Simulation summary

1. sodium lithium beryllium phosphide NaLiBe2P2 (space group P-3m1, #164), (11-20)-oriented surface, 9.1 Å film: DFT (PBEsol) calculated band gap 1.32 eV
2. AlBN2 (space group C222, #21), substitutional O on the N site (ON) (next to 4 B), under +3% of biaxial strain in the (110) plane ({100} on the underlying cubic axes), 1 in 16: DFT-LDA (remark: doubtful) net spin moment of the cell 0.000 μB, largest spin moment on one atom 0.000 μB